Computed values

Q: What does optB88-vdW on rev-vdW-DF2 geometries give for an ordered monolayer of the alcohol C18H38O (R-OH → RO* + ½ H2, R = octadecyl) on uncoated TiN(100) substrate (packing density 4.48 molecules/nm², 2 per supercell) (remark: not checked against measurements)?
A: The ΔE_rxn per molecule (vs uncoated surface + gas, negative if favourable) is -3.51 eV.

Q: What does optB88-vdW on rev-vdW-DF2 geometries give for an ordered monolayer of the phosphonic acid C12H27O3P (R-PO(OH)2 → RPO3* + H2, R = dodecyl) on adsorbate-free Pt(111) surface (packing density 5 molecules/nm², 1 per supercell) (remark: not checked against measurements)?
A: The ΔE_rxn per molecule (vs uncoated surface + gas, negative if favourable) is -1.18 eV.